With DFT (PBEsol), we obtain for a neutral Si-on-Mg antisite in MgRh2Si (Fm-3m) (32-atom cell, from the pure elements) an E_form of 0.2 eV.
Calculations on the neutral tin vacancy (3-fold site) in tin sesquioxide (C2/m, No. 12) (30-atom cell, O-rich) with MACE-MPA-0+D3(BJ) (machine-learned potential) yield an E_form of -1.8 eV.
Calculations on neutral boron in an interstitial position in cubic Laves phase Mg2Th (24-atom cell, Mg-rich) with r2SCAN meta-GGA yield an E_form of 1.0 eV.
Calculations on the neutral calcium vacancy in Ca2HgI4 (R-3m, No. 166) (28-atom cell, from the pure elements) with DFT-LDA (remark: doubtful: it includes the strain energy of another functional's geometry) yield an E_form of 5.1 eV.
Calculations on neutral antisite indium on the gallium sublattice (next to 1 As and 3 P) in In2GaP2As (Cm, No. 8) (36-atom cell, from the pure elements) with HSE06 hybrid DFT (remark: doubtful: it includes the strain energy of another functional's geometry) yield an E_form of 0.2 eV.
Calculations on the neutral manganese vacancy (next to 4 Fe and 4 Mn) in Mn2FeAs (F-43m, No. 216) (32-atom cell, from the pure elements) with DFT (PBEsol) (remark: doubtful) yield an E_form of 0.3 eV.
Calculations on neutral antisite chlorine on the palladium sublattice in PdSe6Cl2 (P21/c, No. 14) (36-atom cell, from the pure elements) with rev-vdW-DF2 (remark: doubtful: it includes the strain energy of another functional's geometry) yield an E_form of 1.6 eV.
With PET-OMat-S (machine-learned potential), we obtain for a neutral Ni-on-Mg antisite (14-fold site) in Mg3Ni2In2 (R-3m) (28-atom cell, from the pure elements) an E_form of 0.3 eV.
With DFT-LDA, we obtain for a neutral S vacancy (site 4 of 4) in SnGeSSe (Pm) (32-atom cell, from the pure elements) (remark: doubtful) an E_form of 1.9 eV.
With r2SCAN meta-GGA, we obtain for the neutral phosphorus vacancy (site 4 of 8) in In6GaAlP8 (R3m, No. 160) (48-atom cell, from the pure elements) an E_form of 4.0 eV.
With r2SCAN meta-GGA, we obtain for the neutral germanium vacancy (next to 3 Au and 1 Ge) in Ba4Au5Ge3 (Cm, No. 8) (36-atom cell, from the pure elements) an E_form of 1.3 eV.
Calculations on the neutral silicon vacancy (site 3 of 9) in SnGe4Si9 (R3m, No. 160) (42-atom cell, from the pure elements) with r2SCAN meta-GGA (remark: doubtful: a label or description may not fit the structure that was computed) yield an E_form of 3.8 eV.
With PET-OMAD-S (machine-learned potential), we obtain for the neutral hydrogen vacancy in BaGaGeH (P3m1, No. 156) (36-atom cell, from the pure elements) an E_form of 0.4 eV.
Calculations on a neutral Zr-on-Sc antisite in ScZrZn2 (Fm-3m) (32-atom cell, from the pure elements) with r²SCAN+SOC yield an E_form of 0.0 eV.
With r²SCAN+SOC, we obtain for the neutral mercury vacancy in MgHgTe2 (P-4m2, No. 115) (32-atom cell, from the pure elements) (remark: doubtful) an E_form of 2.0 eV.
Calculations on neutral antisite platinum on the yttrium sublattice in CaYPt2 (P4/mmm, No. 123) (32-atom cell, from the pure elements) with HSE06 hybrid DFT (remark: doubtful: it includes the strain energy of another functional's geometry) yield an E_form of 2.4 eV.
With r2SCAN meta-GGA, we obtain for neutral nitrogen in an interstitial position in Ti2WGe2 (P4/mbm, No. 127) (30-atom cell, from the pure elements) an E_form of -0.8 eV.
Calculations on neutral antisite magnesium on the lanthanum sublattice in double perovskite MgLa2GeO6 (30-atom cell, from the pure elements) with SevenNet-l3i5 (machine-learned potential) yield an E_form of 4.7 eV.
With optB88-vdW, we obtain for the neutral antimony vacancy in In4P3Sb (R3m, No. 160) (32-atom cell, from the pure elements) (remark: doubtful: it includes the strain energy of another functional's geometry) an E_form of 1.0 eV.
With PET-MAD-S 1.6 (machine-learned potential), we obtain for neutral antisite molybdenum on the tantalum sublattice (site 2 of 4) in Ta7Mo (P2/m, No. 10) (32-atom cell, Ta-rich) an E_form of 0.0 eV.
With vdW-DF3-opt2, we obtain for neutral antisite titanium on the rhodium sublattice (next to 4 Rh and 8 Ti) in Ti2TaRh3 (P4/mmm, No. 123) (24-atom cell, from the pure elements) (remark: doubtful: it includes the strain energy of another functional's geometry) an E_form of 1.3 eV.
With DFT (PBEsol), we obtain for a neutral Hf vacancy (13-fold site) in Hf6PtIn2 (P-62m) (27-atom cell, from the pure elements) an E_form of 2.4 eV.
With HSE06 hybrid DFT, we obtain for neutral antisite aluminum on the gold sublattice in Au4Al (I4/m, No. 87) (25-atom cell, Au-rich) (remark: doubtful: it includes the strain energy of another functional's geometry) an E_form of 0.6 eV.
Calculations on the neutral yttrium vacancy (site 3 of 4) in Y6ScAlN8 (P2/m, No. 10) (32-atom cell, from the pure elements) with DFT (PBEsol) yield an E_form of 8.6 eV.